Q: What does r²SCAN give for H_{i} diffusion in Ta5N6 in P63/mcm (remark: not checked against measurements; the real crystal is probably full of vacancies, unlike this ideal one)?
A: The 3D migration energy barrier E_m without zero-point correction is 2.83 eV and the 3D migration energy barrier E_m with zero-point correction is 2.78 eV.

Q: What does r2SCAN+rVV10 on rescaled r2SCAN geometries give for C_{i} diffusion in Au in Fm-3m (remark: the same calculation in r2SCAN missed its lab check on diffusivities)?
A: The 3D migration energy barrier E_m without zero-point correction is 0.56 eV and the 3D diffusion barrier with r2SCAN zero-point correction is 0.53 eV.

Task: estimate the r²SCAN result for Cl_{i} diffusion in HfC in Fm-3m (at rest Cl takes a site of C and pushes that atom out) (remark: not checked against measurements; a lower path may have been missed).
Answer: 3D migration energy barrier E_m without zero-point correction 5.41 eV and 3D migration energy barrier E_m with zero-point correction 5.41 eV

Q: What does PBEsol on rescaled r2SCAN geometries give for Ar_{i} diffusion in Ta in Im-3m (remark: not checked against measurements)?
A: The 3D migration energy barrier E_m without zero-point correction is 0.65 eV and the 3D diffusion barrier with r2SCAN zero-point correction is 0.64 eV.

Task: estimate the PBEsol on rescaled r2SCAN geometries result for B_{i} diffusion in ScAl in Pm-3m (remark: not checked against measurements; the whole cell distorts at a saddle, so it may depend much on the cell's size).
Answer: 3D migration energy barrier E_m without zero-point correction 0.66 eV and 3D diffusion barrier with r2SCAN zero-point correction 0.61 eV

Task: estimate the PBEsol on rescaled r2SCAN geometries result for Cl_{i} diffusion in Ti in P63/mmc (remark: not checked against measurements).
Answer: 3D migration energy barrier E_m without zero-point correction 1.45 eV and 3D diffusion barrier with r2SCAN zero-point correction 1.43 eV

Task: estimate the RPBE on rescaled r2SCAN geometries result for B migration by the interstitial mechanism in CoSi in P213 (remark: not checked against measurements).
Answer: 3D migration energy barrier E_m without zero-point correction 1.42 eV and 3D diffusion barrier with r2SCAN zero-point correction 1.38 eV

Task: estimate the r²SCAN result for O_{i} diffusion in W2C in P-31m (remark: not checked against measurements).
Answer: 3D migration energy barrier E_m without zero-point correction 2.03 eV and 3D migration energy barrier E_m with zero-point correction 2.02 eV

Task: estimate the r²SCAN result for N migration by the interstitial mechanism in NbAl3 in I4/mmm (remark: not checked against measurements).
Answer: 3D migration energy barrier E_m without zero-point correction 1.40 eV and 3D migration energy barrier E_m with zero-point correction 1.38 eV

Q: What does PBEsol on rescaled r2SCAN geometries give for I_{i} diffusion in TiAl3 in I4/mmm (at rest I takes a site of Al and pushes that atom out) (remark: not checked against measurements; the lowest interstitial has a host atom off its site, which may take a high barrier to reach; a lower, broken-up form of the interstitial isn't counted; the small cell strains the saddle, raising its energy; a lower path may have been missed; reaching this path from the most stable site may cost more)?
A: The 3D migration energy barrier E_m without zero-point correction is 2.25 eV and the 3D diffusion barrier with r2SCAN zero-point correction is 2.24 eV.

Task: estimate the r²SCAN result for O migration by the interstitial mechanism in PtAl2 in Fm-3m (remark: not checked against measurements; the lowest interstitial has a host atom off its site, which may take a high barrier to reach; in the undisturbed crystal it would dissolve less, bind to vacancies more strongly and perhaps move faster; reaching this path from the most stable site may cost more).
Answer: 3D migration energy barrier E_m without zero-point correction 0.88 eV and 3D migration energy barrier E_m with zero-point correction 0.86 eV

Task: estimate the r²SCAN result for B migration by the interstitial mechanism in Ti2AlN in P63/mmc (remark: not checked against measurements).
Answer: 3D migration energy barrier E_m without zero-point correction 5.04 eV and 3D migration energy barrier E_m with zero-point correction 5.08 eV